Simulation summary

compound  method  remark  Ea relative to separately adsorbed reactants [eV]
conversion of adsorbed C2H2 and adsorbed oxygen into adsorbed CHC and adsorbed OH on Mo(321)  rev-vdW-DF2  this method missed its lab check  1.38
*C6H6 + *O → *cyclo[CCHCHCHCHCH] + *OH on the (10-15) facet of Ru  RPBE//rev-vdW-DF2  -  1.69
conversion of adsorbed HCOOH and adsorbed chlorine into adsorbed HCOO and adsorbed HCl on Ir(111)  rev-vdW-DF2  this method missed its lab check; the top lies below the separated reactants or products  0.35
surface reaction WCl* + H* = W* + HCl* on the (110) facet of W  optB88-vdW//rev-vdW-DF2  the same calculation in rev-vdW-DF2 missed its lab check; only an estimate, as no saddle converged  2.36
the reaction Al(CH3)3Cl* + RhCl2* → Al(CH3)2Cl* + Rh(CH3)Cl2* on Rh(111)  r2SCAN+rVV10//rev-vdW-DF2  the same calculation in rev-vdW-DF2 missed its lab check; a pose with a barely broken bond is lower; only an estimate, as no saddle converged; the slab's lower magnetic state isn't used; further bonds break past the saddle  0.17